Within r²SCAN+D3, a-Ga$_{15}$Ge$_{37}$S$_{42}$Sb$_{6}$ (remark: a learned potential made the glass) is found to have a calculated band gap excluding tail states of 1.438 eV.